Simulation summary

According to r2SCAN meta-GGA, Mn5Si in P4/mmm has a volume per atom of 13.0 Å³/atom. According to r2SCAN meta-GGA, triclinic In3Ga2Sn3 intermetallic in P-1 has a CIELAB lightness L* of 93, an a* (CIELAB colour) of 0.00, a CIELAB yellow-blue coordinate b* of 0.00 and a CIE 1976 a,b chroma of 0.00. At the r2SCAN meta-GGA level, tetragonal Ca2ScPt3Si4 (calcium scandium platinum silicide) in P-4m2 shows an abs(C_Q) for Sc of 6.12 MHz and a frequency of the uppermost Sc NQR line of 1.31 MHz. According to r2SCAN meta-GGA, tetragonal SrIr3Ga4 intermetallic in P4/mmm has a shear modulus μ of 36.6 GPa, a Young modulus of 101 GPa, a negative ratio of transverse to axial strain of 0.38, a density ρ of 10.6 g cm⁻³, a bulk modulus B of 134 GPa and an elastic anisotropy index Aᵁ of 0.43.